Relaxed structures from a DFT study of O on Si's site at the I3 (T2) stacking fault on (0001) in Si (P63/mmc)

They can include metastable forms, forms that only their symmetry keeps from distorting, and reference structures, such as a clean host or a free molecule. Many lattices were held, and may come from another functional. Learned potentials proposed many of the starting structures, and made any amorphous part.

A periodic cell with the fault and a point defect at one site (1 O and 239 Si atoms), relaxed in r2SCAN:
240
Lattice="11.487 -6.632 0 0 13.264 0 0 0 31.6319" pbc="T T T"
Si 5.744 -3.315 0.03
Si 9.573 -3.315 0.028
Si 0.001 0.001 0.027
Si 3.83 0.001 0.027
Si 7.659 0.001 0.029
Si 1.916 3.317 0.028
Si 5.745 3.317 0.03
Si 9.574 3.316 0.026
Si 0.001 6.634 0.03
Si 3.831 6.633 0.029
Si 7.659 6.633 0.027
Si 1.916 9.948 0.026
Si 5.744 -3.308 2.404
Si 9.572 -3.309 2.4
Si 0.001 0.008 2.398
Si 3.829 0.007 2.399
Si 7.657 0.009 2.402
Si 1.917 3.323 2.4
Si 5.745 3.323 2.404
Si 9.575 3.324 2.398
Si 0.001 6.642 2.403
Si 3.831 6.641 2.402
Si 7.659 6.64 2.398
Si 1.914 9.956 2.399
Si 7.659 -4.415 3.205
Si 1.915 -1.097 3.2
Si 5.742 -1.096 3.205
Si 9.573 -1.096 3.2
Si 0.001 2.219 3.2
Si 3.83 2.217 3.205
Si 7.662 2.222 3.204
Si 1.916 5.535 3.2
Si 5.747 5.536 3.205
Si 9.574 5.536 3.2
Si 0.001 8.855 3.208
Si 3.827 8.853 3.205
Si 7.66 -4.411 5.578
Si 1.912 -1.091 5.572
Si 5.738 -1.089 5.578
Si 9.571 -1.089 5.57
Si 0 2.226 5.572
Si 3.828 2.22 5.579
Si 7.663 2.231 5.577
Si 1.916 5.543 5.57
Si 5.75 5.543 5.578
Si 9.575 5.542 5.572
Si 0 8.866 5.584
Si 3.824 8.863 5.578
Si 5.744 -3.302 6.372
Si 9.574 -3.299 6.372
Si 0 0.015 6.374
Si 3.818 0.01 6.391
Si 7.656 0.019 6.37
Si 1.913 3.332 6.372
Si 5.743 3.33 6.372
Si 9.574 3.342 6.393
Si 7.668 6.643 6.39
Si 0 6.65 6.368
Si 3.831 6.65 6.37
Si 1.914 9.973 6.393
Si 5.739 -3.296 8.741
Si 9.572 -3.294 8.743
Si 0 0.025 8.745
Si 7.654 0.026 8.738
Si 1.914 3.337 8.743
Si 5.746 3.336 8.741
Si 0 6.655 8.735
Si 3.831 6.658 8.737
Si 3.807 0.011 8.771
Si 9.578 3.357 8.772
Si 7.678 6.644 8.769
Si 1.908 9.989 8.773
Si 7.656 -4.4 9.537
Si 5.74 -1.085 9.538
Si 9.569 -1.079 9.531
Si -0.001 2.228 9.542
Si 3.83 2.231 9.538
Si 7.662 2.236 9.546
Si 5.746 5.548 9.538
Si 1.916 5.552 9.531
Si 0 8.861 9.546
Si 3.824 8.868 9.545
Si 1.879 -1.065 9.62
Si 9.606 5.568 9.618
Si 7.661 -4.404 11.904
Si 11.485 -4.371 11.913
Si 5.744 -1.09 11.905
Si 9.565 -1.064 11.898
Si 3.823 2.228 11.905
Si 7.663 2.244 11.915
Si 5.739 5.541 11.905
Si 1.919 5.566 11.898
Si -0.001 8.868 11.914
Si 3.822 8.875 11.915
Si 1.855 -1.049 12.034
Si 9.627 5.583 12.03
Si 5.747 -3.302 12.697
Si 9.566 -3.271 12.681
Si 3.829 0.013 12.698
Si 7.649 0.026 12.703
Si 11.485 0.024 12.698
Si 5.737 3.33 12.697
Si 9.582 3.337 12.733
Si 1.918 3.359 12.682
Si 7.653 6.645 12.696
Si 3.834 6.657 12.703
Si 1.904 9.968 12.733
Si 11.482 -6.477 12.949
O 11.473 -5.977 14.754
Si 9.599 -3.329 15.022
Si 3.695 -0.024 15.033
Si 1.885 3.295 15.023
Si 5.746 3.292 15.042
Si -0.001 6.644 15.046
Si 7.788 6.608 15.031
Si 5.741 9.925 15.042
Si 7.618 -0.032 15.051
Si 9.608 3.304 15.077
Si 3.867 6.597 15.051
Si 1.883 9.932 15.077
Si 9.832 -5.583 15.67
Si 1.648 1.041 15.676
Si 7.66 -2.256 15.836
Si 5.663 1.076 15.833
Si 9.546 1.088 15.843
Si 0 4.437 15.82
Si 3.825 4.371 15.835
Si 7.676 4.392 15.829
Si 1.94 7.718 15.844
Si 5.821 7.709 15.832
Si 3.812 11.024 15.83
Si 0.005 11.066 15.866
Si 1.838 1.044 18.088
Si 9.652 7.676 18.085
Si 7.666 -2.253 18.201
Si 5.729 1.074 18.197
Si 9.566 1.079 18.208
Si 0 4.411 18.188
Si 3.822 4.378 18.201
Si 7.658 4.39 18.197
Si 1.922 7.711 18.208
Si 5.759 7.706 18.196
Si 0.001 10.998 18.2
Si 3.83 11.022 18.198
Si 9.593 -3.376 18.947
Si 3.788 -0.019 18.941
Si 1.895 3.256 18.948
Si 7.701 6.613 18.939
Si 7.652 -0.036 18.989
Si 5.743 3.285 18.993
Si 9.568 3.287 19.004
Si 0.001 6.613 18.998
Si 3.837 6.595 18.989
Si 1.921 9.919 19.005
Si 5.746 9.916 18.993
Si 0.001 13.197 19.021
Si 9.579 -3.357 21.314
Si 3.807 -0.015 21.31
Si 7.653 -0.027 21.34
Si 1.909 3.275 21.314
Si 5.745 3.291 21.343
Si 0 6.608 21.346
Si 3.834 6.604 21.34
Si 7.682 6.617 21.309
Si 5.743 9.923 21.343
Si 9.57 3.291 21.352
Si 1.919 9.923 21.353
Si 0 13.239 21.366
Si 5.728 -1.123 22.12
Si 9.571 -1.142 22.122
Si 0.001 2.187 22.144
Si 3.825 2.188 22.129
Si 7.658 2.183 22.143
Si 1.917 5.491 22.122
Si 5.761 5.51 22.119
Si 9.572 5.502 22.146
Si 0.001 8.819 22.144
Si 3.831 8.814 22.143
Si 7.664 8.82 22.129
Si 1.917 12.134 22.147
Si 5.737 -1.119 24.499
Si 9.572 -1.127 24.5
Si 0.001 2.196 24.515
Si 3.827 2.194 24.505
Si 7.658 2.192 24.513
Si 1.917 5.505 24.5
Si 5.752 5.513 24.498
Si 9.572 5.511 24.517
Si 0.001 8.826 24.515
Si 3.831 8.824 24.514
Si 7.662 8.826 24.505
Si 1.918 12.143 24.517
Si 9.572 -3.332 25.313
Si 3.83 -0.013 25.314
Si 7.657 -0.021 25.305
Si 1.916 3.3 25.313
Si 5.743 3.302 25.305
Si 9.572 3.299 25.315
Si 0.001 6.612 25.305
Si 3.832 6.611 25.305
Si 7.659 6.619 25.314
Si 1.917 9.931 25.315
Si 5.746 9.934 25.305
Si 0.001 13.248 25.314
Si 9.573 -3.324 27.684
Si 3.831 -0.007 27.685
Si 7.659 -0.011 27.679
Si 1.916 3.308 27.684
Si 5.744 3.309 27.679
Si 9.573 3.307 27.685
Si 0.001 6.621 27.679
Si 3.83 6.621 27.679
Si 7.658 6.625 27.685
Si 1.916 9.939 27.685
Si 5.745 9.941 27.679
Si 0.001 13.256 27.685
Si 5.746 -1.113 28.485
Si 9.574 -1.112 28.485
Si 0.001 2.204 28.486
Si 3.832 2.204 28.486
Si 7.657 2.202 28.483
Si 1.916 5.519 28.485
Si 5.744 5.519 28.485
Si 9.573 5.52 28.486
Si 0.001 8.833 28.483
Si 3.832 8.834 28.483
Si 7.658 8.837 28.486
Si 1.917 12.152 28.486
Si 7.659 -4.421 30.858
Si 1.916 -1.105 30.858
Si 5.746 -1.106 30.858
Si 9.574 -1.104 30.858
Si 0.001 2.211 30.858
Si 3.831 2.211 30.858
Si 7.658 2.21 30.856
Si 1.916 5.527 30.858
Si 5.744 5.526 30.858
Si 9.574 5.527 30.857
Si 0.002 8.842 30.856
Si 3.832 8.842 30.856

A periodic cell with the fault and a point defect at one site (1 O and 239 Si atoms), relaxed in r2SCAN:
240
Lattice="11.487 -6.632 0 0 13.264 0 0 0 31.6319" pbc="T T T"
Si 9.588 -3.346 0.039
Si 3.829 -0.058 0.041
Si 7.66 -0.03 0.031
Si 9.557 3.286 0.038
Si 0.007 6.59 0.033
Si 3.829 6.623 0.042
Si 7.651 6.589 0.033
Si 11.485 6.603 0.031
Si 1.907 9.921 0.024
Si 5.752 9.921 0.024
Si 1.993 3.257 0.149
Si 5.666 3.256 0.148
Si 5.771 -3.332 2.385
Si 9.655 -3.345 2.402
Si 3.831 0.019 2.378
Si 7.646 -0.03 2.394
Si 9.489 3.286 2.402
Si 0.002 6.589 2.394
Si 7.657 6.587 2.395
Si 3.829 6.653 2.405
Si 1.886 9.933 2.386
Si 0.012 13.234 2.394
Si 2.175 3.262 2.565
Si 5.481 3.259 2.562
Si 1.94 -1.115 3.157
Si 5.72 -1.117 3.157
Si 9.572 -1.128 3.195
Si 0.135 2.182 3.208
Si 7.521 2.181 3.208
Si 11.445 2.18 3.185
Si 1.941 5.518 3.21
Si 5.717 5.515 3.209
Si 9.574 5.503 3.195
Si 7.698 8.811 3.185
Si 3.829 8.859 3.187
O 3.822 2.901 3.501
Si 3.827 2.377 5.29
Si 1.921 -1.081 5.517
Si 5.737 -1.081 5.517
Si 7.66 -4.391 5.55
Si 11.485 -4.411 5.561
Si 9.574 -1.083 5.558
Si 7.66 2.221 5.56
Si 9.57 5.549 5.558
Si 1.905 5.579 5.567
Si 5.753 5.578 5.566
Si -0.001 8.873 5.55
Si 3.83 8.864 5.552
Si 3.828 0.123 6.18
Si 5.737 -3.284 6.343
Si 0.009 0.01 6.347
Si 7.649 0.011 6.347
Si 1.92 3.353 6.295
Si 5.736 3.352 6.293
Si 1.922 9.98 6.343
Si 9.574 -3.292 6.352
Si 11.476 0.04 6.362
Si 9.571 3.34 6.352
Si 3.829 6.662 6.365
Si 7.668 6.671 6.361
Si 3.829 0.065 8.606
Si 5.743 -3.291 8.711
Si 9.576 -3.298 8.718
Si 0 0.013 8.712
Si 7.658 0.013 8.712
Si 1.933 3.33 8.682
Si 5.724 3.329 8.681
Si 9.569 3.334 8.718
Si -0.001 6.655 8.726
Si 3.829 6.658 8.727
Si 7.659 6.655 8.725
Si 1.916 9.973 8.71
Si 7.657 -4.397 9.52
Si 1.938 -1.069 9.476
Si 5.721 -1.069 9.475
Si 9.572 -1.088 9.519
Si 0.012 2.23 9.497
Si 3.829 2.229 9.505
Si 7.646 2.23 9.497
Si 1.916 5.539 9.505
Si 5.743 5.538 9.504
Si 9.573 5.544 9.519
Si 0.002 8.868 9.52
Si 3.83 8.869 9.517
Si 7.657 -4.405 11.889
Si 1.927 -1.084 11.859
Si 5.732 -1.084 11.859
Si 9.571 -1.091 11.888
Si 0.005 2.227 11.874
Si 3.829 2.223 11.879
Si 7.654 2.226 11.874
Si 1.915 5.535 11.88
Si 5.745 5.535 11.88
Si 9.575 5.541 11.888
Si 0.002 8.859 11.889
Si 3.83 8.857 11.886
Si 5.742 -3.294 12.674
Si 9.576 -3.304 12.679
Si 0.009 0.013 12.669
Si 3.829 0.016 12.68
Si 7.65 0.013 12.669
Si 1.916 3.327 12.68
Si 5.743 3.327 12.68
Si 9.57 3.328 12.679
Si 0.001 6.645 12.679
Si 3.83 6.643 12.676
Si 7.657 6.645 12.679
Si 1.917 9.97 12.674
Si 5.744 -3.304 15.029
Si 9.576 -3.31 15.033
Si 0.005 0.007 15.026
Si 3.83 0.008 15.034
Si 7.655 0.007 15.026
Si 1.916 3.323 15.034
Si 5.744 3.322 15.034
Si 9.571 3.322 15.033
Si 0.002 6.639 15.033
Si 3.83 6.639 15.03
Si 7.658 6.639 15.033
Si 1.916 9.96 15.03
Si 9.576 -5.522 15.826
Si 3.83 -2.203 15.832
Si 7.66 -2.204 15.827
Si 1.916 1.111 15.831
Si 5.744 1.111 15.832
Si 9.571 1.11 15.826
Si 0.002 4.428 15.831
Si 3.83 4.428 15.83
Si 7.658 4.428 15.831
Si 1.916 7.747 15.826
Si 5.744 7.747 15.826
Si 0 11.06 15.827
Si 7.659 -2.212 18.203
Si 1.915 1.103 18.207
Si 5.745 1.103 18.207
Si 9.573 1.103 18.203
Si 0.001 4.42 18.206
Si 3.83 4.42 18.205
Si 7.659 4.42 18.206
Si 1.915 7.737 18.203
Si 5.745 7.737 18.203
Si 9.574 7.735 18.203
Si 0.001 11.052 18.203
Si 3.83 11.051 18.207
Si 9.573 -3.319 19.001
Si 3.83 -0.003 19.003
Si 7.66 -0.003 19.003
Si 1.916 3.314 19.002
Si 5.744 3.314 19.002
Si 9.574 3.313 19.001
Si 0.001 6.63 19.002
Si 3.83 6.631 19
Si 7.659 6.63 19.001
Si 1.915 9.945 19.003
Si 5.745 9.945 19.003
Si 0 13.261 19.003
Si 9.572 -3.325 21.356
Si 3.829 -0.01 21.357
Si 7.66 -0.01 21.357
Si 1.915 3.308 21.356
Si 5.744 3.308 21.356
Si 9.573 3.307 21.356
Si 0 6.623 21.357
Si 3.829 6.624 21.354
Si 7.659 6.623 21.357
Si 11.485 6.622 21.357
Si 1.913 9.938 21.359
Si 5.745 9.938 21.359
Si 5.745 -1.115 22.153
Si 9.574 -1.116 22.159
Si 0 2.201 22.151
Si 3.829 2.201 22.152
Si 7.659 2.201 22.152
Si 11.485 2.2 22.158
Si 1.916 5.518 22.153
Si 5.743 5.518 22.153
Si 9.572 5.516 22.159
Si 3.829 8.832 22.156
Si 7.66 8.832 22.158
Si 1.913 12.149 22.154
Si 5.747 -1.121 24.526
Si 9.575 -1.123 24.535
Si 0 2.195 24.524
Si 3.829 2.194 24.525
Si 7.658 2.195 24.524
Si 11.484 2.192 24.533
Si 1.916 5.511 24.526
Si 5.742 5.511 24.526
Si 9.571 5.509 24.535
Si 3.829 8.823 24.53
Si 7.661 8.824 24.533
Si 1.911 12.142 24.527
Si 9.577 -3.336 25.337
Si 3.829 -0.019 25.322
Si 7.659 -0.013 25.331
Si 1.913 3.3 25.324
Si 5.744 3.3 25.324
Si 9.568 3.296 25.337
Si 0.004 6.612 25.337
Si 3.829 6.611 25.338
Si 7.653 6.612 25.337
Si 11.485 6.619 25.331
Si 1.912 9.93 25.326
Si 5.745 9.93 25.326
Si 9.584 -3.344 27.713
Si 3.828 -0.027 27.69
Si 7.657 -0.014 27.704
Si 1.916 3.294 27.694
Si 5.741 3.294 27.694
Si 9.56 3.288 27.713
Si 0.007 6.602 27.712
Si 3.828 6.601 27.714
Si 7.65 6.602 27.712
Si 1.91 9.923 27.696
Si 5.747 9.922 27.696
Si 0 13.25 27.705
Si 5.745 -1.13 28.491
Si 9.571 -1.129 28.498
Si 0.021 2.193 28.531
Si 3.829 2.186 28.482
Si 7.637 2.193 28.531
Si 11.482 2.184 28.501
Si 1.92 5.49 28.528
Si 5.738 5.49 28.528
Si 9.574 5.503 28.499
Si 3.829 8.82 28.493
Si 7.663 8.816 28.501
Si 1.912 12.135 28.491
Si 3.829 2.142 30.844
Si 5.748 -1.134 30.856
Si 9.575 -1.136 30.866
Si 0.043 2.195 30.919
Si 7.616 2.194 30.918
Si 11.479 2.174 30.871
Si 1.934 5.467 30.912
Si 5.724 5.467 30.912
Si 9.571 5.497 30.866
Si 3.829 8.825 30.859
Si 7.667 8.806 30.871
Si 1.91 12.13 30.857

A periodic cell with the fault and a point defect at one site (1 O and 239 Si atoms), relaxed in r2SCAN:
240
Lattice="11.487 -6.632 0 0 13.264 0 0 0 31.6319" pbc="T T T"
Si 9.707 -3.492 0.009
Si 5.76 -3.305 0.027
Si 3.884 0.043 0.018
Si 7.714 -0.048 0.023
Si 1.98 3.342 0.018
Si 5.788 3.341 0.038
Si 0.018 6.641 0.027
Si 3.815 6.704 0.023
Si 1.83 10.152 0.009
Si 9.584 3.313 0.075
Si 7.661 6.643 0.075
Si 11.284 6.515 2.223
Si 9.552 -3.352 2.369
Si 3.769 -0.013 2.378
Si 7.611 -0.042 2.389
Si 11.45 -0.017 2.392
Si 1.873 3.27 2.378
Si 5.716 3.3 2.402
Si 9.522 3.262 2.431
Si 3.769 6.613 2.389
Si 7.586 6.615 2.431
Si 1.873 9.947 2.369
Si 5.71 9.924 2.392
Si 11.434 -4.531 3.098
Si 1.794 12.168 3.098
Si 5.681 -1.133 3.186
Si 9.536 -1.138 3.177
Si 3.796 2.192 3.185
Si 7.61 2.161 3.203
Si 11.461 2.191 3.197
Si 1.86 5.486 3.186
Si 5.676 5.51 3.203
Si 9.479 5.473 3.23
Si 3.783 8.827 3.177
Si 7.629 8.83 3.197
Si 11.449 -4.474 5.5
Si 9.539 -1.132 5.548
Si 3.789 8.827 5.548
Si 1.85 12.152 5.5
Si 5.701 -1.126 5.554
Si 3.797 2.192 5.552
Si 7.619 2.18 5.569
Si 11.457 2.188 5.563
Si 1.875 5.5 5.553
Si 5.698 5.508 5.569
Si 9.523 5.498 5.589
Si 7.624 8.828 5.563
Si 9.553 -3.346 6.338
Si 3.776 -0.024 6.331
Si 1.868 3.282 6.331
Si 1.879 9.946 6.338
Si 7.621 -0.031 6.357
Si 11.451 -0.024 6.354
Si 5.708 3.295 6.364
Si 9.536 3.284 6.366
Si 3.784 6.615 6.357
Si 7.612 6.617 6.366
Si 11.445 6.608 6.356
Si 5.705 9.929 6.354
Si 9.551 -3.337 8.713
Si 3.793 -0.019 8.708
Si 7.629 -0.022 8.726
Si 11.457 -0.017 8.723
Si 1.88 3.295 8.708
Si 5.714 3.299 8.731
Si 9.543 3.296 8.733
Si 3.796 6.618 8.726
Si 7.625 6.616 8.733
Si 11.458 6.615 8.725
Si 1.885 9.94 8.713
Si 5.714 9.931 8.723
Si 11.461 -4.439 9.525
Si 5.71 -1.121 9.518
Si 9.546 -1.126 9.521
Si 3.796 2.192 9.515
Si 7.629 2.19 9.528
Si 11.464 2.196 9.521
Si 1.885 5.506 9.518
Si 5.711 5.512 9.528
Si 9.544 5.51 9.525
Si 3.798 8.83 9.521
Si 7.633 8.831 9.521
Si 1.886 12.145 9.525
Si 11.469 -4.431 11.897
Si 5.723 -1.114 11.892
Si 9.555 -1.117 11.894
Si 3.808 2.199 11.89
Si 7.64 2.199 11.898
Si 11.472 2.201 11.894
Si 1.896 5.514 11.892
Si 5.724 5.517 11.898
Si 9.555 5.517 11.897
Si 3.81 8.834 11.894
Si 7.641 8.835 11.894
Si 1.897 12.149 11.897
Si 9.556 -3.325 12.693
Si 3.812 -0.009 12.692
Si 7.64 -0.012 12.69
Si 11.471 -0.01 12.689
Si 1.898 3.306 12.692
Si 5.724 3.305 12.69
Si 9.557 3.306 12.69
Si 3.81 6.623 12.69
Si 7.641 6.624 12.69
Si 11.47 6.623 12.693
Si 1.898 9.939 12.693
Si 5.726 9.939 12.689
Si 9.565 -3.32 15.045
Si 3.822 -0.004 15.045
Si 7.65 -0.005 15.043
Si 11.48 -0.004 15.042
Si 1.907 3.312 15.045
Si 5.734 3.311 15.043
Si 9.566 3.311 15.043
Si 3.82 6.628 15.043
Si 7.65 6.629 15.043
Si 11.48 6.628 15.045
Si 1.907 9.944 15.045
Si 5.736 9.944 15.042
Si 7.651 -2.214 15.841
Si 11.48 -2.214 15.84
Si 1.908 1.102 15.84
Si 5.738 1.102 15.84
Si 9.566 1.101 15.837
Si 3.823 4.418 15.84
Si 7.651 4.417 15.836
Si 11.48 4.418 15.839
Si 1.908 7.733 15.841
Si 5.736 7.734 15.837
Si 9.566 7.734 15.839
Si 3.823 11.05 15.84
Si 9.576 -5.524 18.213
Si 3.834 -2.209 18.214
Si 7.662 -2.207 18.215
Si 1.919 1.108 18.214
Si 5.749 1.109 18.215
Si 9.577 1.108 18.211
Si 0.004 4.425 18.214
Si 3.835 4.424 18.215
Si 7.663 4.424 18.21
Si 1.92 7.739 18.215
Si 5.748 7.74 18.211
Si 0.005 11.056 18.213
Si 5.75 -3.314 19.01
Si 9.577 -3.313 19.01
Si 0.005 0.003 19.008
Si 3.836 0.003 19.007
Si 7.665 0.006 19.01
Si 1.92 3.32 19.007
Si 5.752 3.321 19.011
Si 9.578 3.319 19.006
Si 0.005 6.637 19.01
Si 3.837 6.635 19.01
Si 7.663 6.635 19.006
Si 1.92 9.951 19.01
Si 5.76 -3.31 21.364
Si 9.585 -3.309 21.363
Si 0.014 0.008 21.36
Si 3.845 0.008 21.359
Si 7.675 0.011 21.364
Si 1.929 3.326 21.359
Si 5.764 3.328 21.366
Si 9.586 3.324 21.359
Si 0.013 6.643 21.364
Si 3.847 6.641 21.364
Si 7.672 6.64 21.359
Si 1.926 9.956 21.363
Si 3.848 2.222 22.148
Si 7.674 -4.418 22.164
Si 1.93 -1.096 22.154
Si 5.763 -1.097 22.154
Si 9.588 -1.098 22.157
Si 0.016 2.22 22.154
Si 7.678 2.222 22.168
Si 1.931 5.539 22.154
Si 5.763 5.539 22.168
Si 9.586 5.534 22.153
Si 0.011 8.855 22.164
Si 3.844 8.853 22.157
Si 7.685 -4.417 24.54
Si 1.94 -1.09 24.524
Si 5.776 -1.091 24.524
Si 9.599 -1.092 24.529
Si 0.026 2.225 24.525
Si 3.861 2.229 24.516
Si 7.694 2.232 24.546
Si 1.943 5.548 24.524
Si 5.78 5.547 24.546
Si 9.595 5.54 24.523
Si 0.017 8.864 24.539
Si 3.853 8.859 24.529
Si 5.77 -3.302 25.326
Si 9.598 -3.303 25.327
Si 0.019 0.011 25.316
Si 3.861 0.019 25.31
Si 7.689 0.016 25.333
Si 1.947 3.334 25.31
Si 5.773 3.333 25.331
Si 0.025 6.649 25.326
Si 3.859 6.65 25.333
Si 1.938 9.964 25.327
Si 9.602 3.35 25.367
Si 7.702 6.64 25.367
Si 5.773 -3.3 27.694
Si 9.6 -3.304 27.697
Si 0.029 0.016 27.681
Si 3.873 0.027 27.673
Si 7.7 0.02 27.704
Si 1.96 3.341 27.673
Si 5.782 3.338 27.699
Si 0.029 6.65 27.694
Si 3.868 6.658 27.704
Si 1.938 9.965 27.696
Si 9.61 3.375 27.755
Si 7.728 6.635 27.755
Si 7.684 -4.409 28.504
Si 1.958 -1.074 28.456
Si 5.778 -1.087 28.485
Si 9.611 -1.1 28.5
Si 0.049 2.233 28.456
Si 3.868 2.233 28.487
Si 7.696 2.234 28.506
Si 1.948 5.547 28.485
Si 5.782 5.547 28.506
Si 0.024 8.859 28.504
Si 3.853 8.873 28.5
Si 9.657 5.576 28.663
Si 1.876 -0.8 30.793
Si 0.245 2.024 30.793
Si 7.686 -4.427 30.871
Si 9.649 -1.207 30.866
Si 5.774 -1.102 30.851
Si 7.691 2.2 30.871
Si 3.898 2.25 30.855
Si 1.933 5.551 30.851
Si 5.751 5.56 30.871
Si 0.009 8.87 30.871
Si 3.78 8.959 30.866
O 0.761 0.439 31.075
Si 9.643 5.567 31.107
